Computed values

DD-PBE0 gives H_i in a-In-Ga-Zn-O (In:Ga:Zn = 3:1:2) (model 5 (168 atoms/cell)) (remark: a learned potential made the glass; the activation energy is too high, to judge by measurements; the highest saddle's energy is only estimated) a long-range migration barrier from the deepest site (charge +1) of 1.24 eV.
DD-PBE0 gives vacant O site in amorphous Ga–Zn oxide (Ga:Zn = 2:1) (model 7 (168 atoms/cell)) (remark: a learned potential made the glass; not checked against measurements; corrected for the glass's own relaxation) a long-range migration barrier from the deepest site (charge +2) of 1.93 eV.
HISS predicts that an O vacancy in amorphous In-Ga-Zn oxide (In:Ga:Zn = 3:2:1) (174-atom sample no. 1) (remark: a learned potential made the glass; not checked against measurements; the highest saddle's energy is only estimated) has a long-range migration barrier from the deepest site (charge +2) of 1.88 eV.
DD-PBE0 gives vacant O site in amorphous In–Ga oxide (In:Ga = 1:2) (model 6 (180 atoms/cell)) (remark: a learned potential made the glass; not checked against measurements; corrected for the glass's own relaxation) a long-range migration barrier from the deepest site (charge +2) of 1.67 eV.
r2SCAN meta-GGA gives oxygen vacancy (V_O) in amorphous InGaZnO4 quenched at 3 K/ps (model 1 (168 atoms/cell)) (remark: a learned potential made the glass; not checked against measurements) a long-range migration barrier from the deepest site (charge +2) of 1.55 eV.
DD-PBE0 predicts that amorphous Ga2O3 with an O vacancy (model 5 (180 atoms/cell)) (remark: a learned potential made the glass; not checked against measurements) has a long-range migration barrier from the deepest site (charge +2) of 2.23 eV.
DD-PBE0 predicts that H_i in a-In-Ga-Zn-O (In:Ga:Zn = 1:1:2) (model 8 (162 atoms/cell)) (remark: a learned potential made the glass; the activation energy is too high, to judge by measurements) has a long-range migration barrier from the deepest site (charge +1) of 1.13 eV.
HISS predicts that oxygen vacancy in amorphous In–Ga–Zn–O (In:Ga:Zn = 10:1:1) (model 2 (177 atoms/cell)) (remark: a learned potential made the glass; not checked against measurements; the highest saddle's energy is only estimated) has a long-range migration barrier from the deepest site (charge +2) of 1.41 eV.